Zr₂NiPAs [P6₃/mmc, no. 194], statistically disordered mixed crystal | r²SCAN | mixing energy per atom (ΔE_mix): 3.5 meV atom⁻¹ | interaction parameter of mixing Ω_mix: 0.035 eV per shared site | ρ: 6.87 g/cm³ | volume in excess of the Vegard's law prediction: 0.0 %
Zr₂.₅Ti₂.₅Si₃ [P6₃/mcm, no. 193], statistically disordered mixed crystal | r²SCAN | mixing energy per atom (ΔE_mix): 50.9 meV atom⁻¹ | interaction parameter of mixing Ω_mix: 0.326 eV per shared site | ρ: 5.15 g/cm³ | volume in excess of the Vegard's law prediction: 0.9 %
Sr₀.₁Ca₀.₉WO₄ [I4₁/a, no. 88], statistically disordered mixed crystal | r²SCAN | mixing energy per atom (ΔE_mix): 2.2 meV atom⁻¹ | interaction parameter of mixing Ω_mix: 0.150 eV per shared site | ρ: 6.16 g/cm³ | volume in excess of the Vegard's law prediction: 0.0 %
BPAs (36.9% As) [F-43m, no. 216], statistically disordered mixed crystal | r²SCAN | mixing energy per atom (ΔE_mix): 10.7 meV atom⁻¹ | interaction parameter of mixing Ω_mix: 0.092 eV per shared site | ρ: 3.89 g/cm³ | volume in excess of the Vegard's law prediction: -0.1 %
LaPd₀.₂₅Ni₀.₇₅Ge₂ [Cmcm, no. 63], statistically disordered mixed crystal | r²SCAN | mixing energy per atom (ΔE_mix): 0.4 meV atom⁻¹ | interaction parameter of mixing Ω_mix: 0.009 eV per shared site | ρ: 7.44 g/cm³ | volume in excess of the Vegard's law prediction: 0.0 %
Fe₀.₇₃₃Co₀.₂₆₇Ti₂S₄ [C2/m, no. 12], statistically disordered mixed crystal | r²SCAN (remark: One of its two starts of the spins gave no result, and may have been far lower, so its energies are only upper limits) | mixing energy per atom (ΔE_mix): 0.9 meV atom⁻¹ | interaction parameter of mixing Ω_mix: 0.031 eV per shared site | total spin moment per atom: 0.27 μB/atom | ρ: 3.97 g/cm³ | volume in excess of the Vegard's law prediction: 0.1 %
FeSnZr [I4/mcm, no. 140], statistically disordered mixed crystal | r²SCAN (remark: The cell didn't keep the structure that is given, since it was strained by 4%, so its values are those of a distorted form) | mixing energy per atom (ΔE_mix): -197.5 meV atom⁻¹ | interaction parameter of mixing Ω_mix: -1.185 eV per shared site | ρ: 7.79 g/cm³ | volume in excess of the Vegard's law prediction: -0.9 %
Ni₂Si₀.₅Fe₀.₅O₄ [Fd-3m, no. 227], statistically disordered mixed crystal | r²SCAN+U | mixing energy per atom (ΔE_mix): 0.3 meV atom⁻¹ | interaction parameter of mixing Ω_mix: 0.008 eV per shared site | total spin moment per atom: 0.14 μB/atom | ρ: 5.46 g/cm³ | volume in excess of the Vegard's law prediction: 0.2 %
Ge₀.₉₇₆Zr₀.₀₂₄O₂ [P4₂/mnm, no. 136], statistically disordered mixed crystal | r²SCAN | mixing energy per atom (ΔE_mix): 10.2 meV atom⁻¹ | interaction parameter of mixing Ω_mix: 1.313 eV per shared site | ρ: 6.19 g/cm³ | volume in excess of the Vegard's law prediction: 0.1 %
Bi₂S₁.₈₇₅Se₁.₁₂₅ [Pnma, no. 62], statistically disordered mixed crystal | r²SCAN+rVV10 | mixing energy per atom (ΔE_mix): 6.8 meV atom⁻¹ | interaction parameter of mixing Ω_mix: 0.049 eV per shared site | ρ: 7.12 g/cm³ | volume in excess of the Vegard's law prediction: 0.4 %
In₂O₂.₉₃₈Se₀.₀₆₂ [Ia-3, no. 206], statistically disordered mixed crystal | r²SCAN | mixing energy per atom (ΔE_mix): 27.9 meV atom⁻¹ | interaction parameter of mixing Ω_mix: 2.278 eV per shared site | ρ: 7.02 g/cm³ | volume in excess of the Vegard's law prediction: 0.0 %
BaNi0.25Co0.75O3 [P63/mmc], random alloy | r²SCAN+U | mixing energy per atom (ΔE_mix): -0.2 meV atom⁻¹ | interaction parameter of mixing Ω_mix: -0.006 eV per shared site | total spin moment per atom: 0.15 μB/atom | ρ: 6.10 g/cm³ | volume in excess of the Vegard's law prediction: 0.5 %
Sb₂S₂.₆₈₈Se₀.₃₁₂ [Pnma, no. 62], statistically disordered mixed crystal | r²SCAN+rVV10 | mixing energy per atom (ΔE_mix): 2.5 meV atom⁻¹ | interaction parameter of mixing Ω_mix: 0.044 eV per shared site | ρ: 4.70 g/cm³ | volume in excess of the Vegard's law prediction: 0.0 %
Bi₂Te₂Se₀.₆S₀.₄ [R-3m, no. 166], statistically disordered mixed crystal | r²SCAN+rVV10 | mixing energy per atom (ΔE_mix): 1.9 meV atom⁻¹ | interaction parameter of mixing Ω_mix: 0.039 eV per shared site | ρ: 7.49 g/cm³ | volume in excess of the Vegard's law prediction: -0.2 %
Nb3Si0.5Ga1.5 [P4/mbm], random alloy | r²SCAN | mixing energy per atom (ΔE_mix): -20.6 meV atom⁻¹ | interaction parameter of mixing Ω_mix: -0.275 eV per shared site | ρ: 7.99 g/cm³ | volume in excess of the Vegard's law prediction: 0.0 %
Ca₂GaAlO₅ [Ima2, no. 46], statistically disordered mixed crystal | r²SCAN | mixing energy per atom (ΔE_mix): 2.0 meV atom⁻¹ | interaction parameter of mixing Ω_mix: 0.037 eV per shared site | ρ: 4.06 g/cm³ | volume in excess of the Vegard's law prediction: 0.0 %
Ni₀.₇₅Cu₀.₂₅WO₄ [P2/c, no. 13], statistically disordered mixed crystal | r²SCAN+U | mixing energy per atom (ΔE_mix): 5.8 meV atom⁻¹ | interaction parameter of mixing Ω_mix: 0.187 eV per shared site | total spin moment per atom: 0.00 μB/atom | ρ: 7.92 g/cm³ | volume in excess of the Vegard's law prediction: -0.8 %
ZnAl1.75Ga0.25O4 [Fd-3m], random alloy | r²SCAN | mixing energy per atom (ΔE_mix): 2.5 meV atom⁻¹ | interaction parameter of mixing Ω_mix: 0.079 eV per shared site | ρ: 4.83 g/cm³ | volume in excess of the Vegard's law prediction: 0.0 %
Ni₀.₅Fe₀.₅CO₃ [R-3c, no. 167], statistically disordered mixed crystal | r²SCAN+U | mixing energy per atom (ΔE_mix): 2.1 meV atom⁻¹ | interaction parameter of mixing Ω_mix: 0.042 eV per shared site | total spin moment per atom: 0.00 μB/atom | ρ: 4.15 g/cm³ | volume in excess of the Vegard's law prediction: 0.0 %
CdSi(As₀.₂₅P₀.₇₅)₂ [I-42d, no. 122], statistically disordered mixed crystal | r²SCAN | mixing energy per atom (ΔE_mix): 4.0 meV atom⁻¹ | interaction parameter of mixing Ω_mix: 0.043 eV per shared site | ρ: 4.26 g/cm³ | volume in excess of the Vegard's law prediction: -0.1 %
Ge₀.₈₇₅Cd₀.₁₂₅Se [Pnma, no. 62], statistically disordered mixed crystal | r²SCAN+rVV10 (remark: The cell didn't keep the structure that is given, since its atoms moved up to 1.0 Å from their sites, the atoms of one kind of site moved 0.71 Å together and it was strained by 10%, so its values are those of a distorted form) | mixing energy per atom (ΔE_mix): 26.0 meV atom⁻¹ | interaction parameter of mixing Ω_mix: 0.476 eV per shared site | ρ: 5.39 g/cm³ | volume in excess of the Vegard's law prediction: 0.7 %
Cu₂Cd₀.₀₈₃Zn₀.₉₁₇GeSe₄ [I-42m, no. 121], statistically disordered mixed crystal | r²SCAN | mixing energy per atom (ΔE_mix): 0.6 meV atom⁻¹ | interaction parameter of mixing Ω_mix: 0.058 eV per shared site | ρ: 5.55 g/cm³ | volume in excess of the Vegard's law prediction: 0.0 %
Lu₂Ru₁.₂₅Ti₀.₇₅O₇ [Fd-3m, no. 227], statistically disordered mixed crystal | r²SCAN | mixing energy per atom (ΔE_mix): 9.3 meV atom⁻¹ | interaction parameter of mixing Ω_mix: 0.219 eV per shared site | ρ: 8.21 g/cm³ | volume in excess of the Vegard's law prediction: 0.1 %
Ni0.254Ir0.746 [Fm-3m], random alloy | r²SCAN | mixing energy per atom (ΔE_mix): 32.3 meV atom⁻¹ | interaction parameter of mixing Ω_mix: 0.170 eV per shared site | total spin moment per atom: 0.26 μB/atom | ρ: 19.55 g/cm³ | volume in excess of the Vegard's law prediction: 1.9 %